Computed values

* clean Si(111)-2×2 with adatoms, band of the bend of SiH bonded to four Si (2 modes per cell) at the reacting site after the step SnH4(g) → SnH3* + H* (at an adatom and the nearest rest atom (bare Si and bare Si)), 1.5 nm² cell: rev-vdW-DF2 (remark: not checked against measurements; the product may have lower forms) integrated IR absorption intensity per cell, polarised along the surface normal 0.0 km/mol
* α-cristobalite SiO2(101) with 4.9 single silanols per nm², band of the Si-O stretch of O bonded to Hf and Si (mixed with the Hf-O stretch of O bonded to Hf and Si; one mode per cell) at the reacting site before the step Hf-O-H* + HfCl4 → Hf-O-HfCl3* + HCl (earlier: HfCl4 binds at O-H and loses Cl as HCl, then H2O replaces the grafted group's Cl with OH, releasing HCl (three times)), 1.6 nm² cell: rev-vdW-DF2 (remark: not checked against measurements) integrated IR absorption intensity per cell, polarised along the surface normal 420 km/mol
* hydroxylated alpha-Al2O3 (0001) carrying 15.3 × 10¹⁴ bridging OH/cm², band of the antisymmetric Si-Cl stretch of Cl bonded to Si (mixed with the skeletal bend at Si bonded to three Cl and O; 2 modes per cell) at the reacting site after the step O-H* + SiCl4 → O-SiCl3* + HCl, 1.4 nm² per periodic cell: rev-vdW-DF2 (remark: not checked against measurements; the product may have lower forms; less sure, as it couples to atoms that were held) integrated IR absorption intensity per cell, polarised along the surface normal 3.0 km/mol
* β-Si3N4(0001) with 6.0 NH2 and 6.0 NH per nm², band of the twist of NH2 bonded to two Si (mixed with the Mo-N stretch of N bonded to Mo and Si; one mode per cell) at the reacting site before the step N-MoF5* + NH3 → N-MoF4(NH2)* + HF (earlier: MoF6 binds at N-H and loses F as HF; one surface proton had also moved), 1.5 nm² cell: GGA-PBEsol (remark: not checked against measurements; rough, from few k-points) in-plane infrared intensity Ix + Iy per cell 180 km/mol
* Ge(100)-(2×1):H with one H bonded to each Ge of every dimer, band of the C-H stretch of CH3 bonded to N (the lower in wavenumber of 2 such; 2 modes per cell) at the reacting site after the step Ge-H* + SiMe3(NMe2) → Ge-NMe2* + SiHMe3, 1.3 nm² per periodic cell: GGA-PBEsol (remark: not checked against measurements; the product may have lower forms; rough, from few k-points) in-plane infrared intensity Ix + Iy per cell 310 km/mol
* AlN(10-10) with 1 ML NH2 atop surface Al and 1 ML H atop surface N (one per site), band of the rock of CH3 bonded to N (mixed with the Hf-N stretch of N bonded to two C and Hf; the 3rd highest in wavenumber of 3 such; one mode per cell) at the reacting site after the step N-H* + Hf(NMe2)4 → N-Hf(NMe2)3* + HNMe2, 0.9 nm² per periodic cell: GGA-PBEsol (remark: not checked against measurements; the product may have lower forms; rough, from few k-points) in-plane infrared intensity Ix + Iy per cell 51 km/mol